With PBEsol, we obtain for osmium aluminum oxide (OsAlO4) [P21/c] a ⟨dNN⟩ (Os site, 6-fold coordination) of 1.938 angstrom.
With PBEsol, we obtain for alpha-OsP4 [P21/c] a ⟨dNN⟩ (Os site, 6-fold coordination) of 2.379 angstrom.